First-principles data

| compound | symmetry | system | functional | calculated bandgap energy [eV] | expt. |
|---|---|---|---|---|---|
| AlSb | F-43m | - | SCAN | 1.40 | band gap = 1.6 eV (sphalerite, 298 K) |
| MgTi | Pm-3m, No. 221 | - | DFT-PBEsol | 0.00 | - |
| Cd3S2Se | P3m1, No. 156 | - | DFT-HSE06 | 1.81 | - |
| Cd3S3O10 | P2_1, No. 4 | using the Cd3Se3O10 cell parameters | HSE06@PBE | 4.58 | - |